Computed values

r²SCAN run on amorphous In-Ga oxide (In:Ga = 1:2), O atom (bonded to 1 In and 3 Ga; 3.07 Å from the defect) at interstitial H (charge +1; as a hydroxyl; nearest metals Ga at 2.4 Å, Ga at 2.4 Å, Ga at 2.7 Å, Ga at 2.8 Å and Ga at 3.0 Å) (remark: not checked against measurements; a learned potential made the glass; includes a lasting rearrangement of the glass; without the cell's charged background, about 0.2 eV higher per unit of positive charge; with the core hole its sign may differ) finished: initial-state O 1s binding-energy shift (relative to its element's mean in the defect-free film) = -0.18 eV, initial-state O 1s binding-energy shift (relative to the same atom without the defect) = -0.04 eV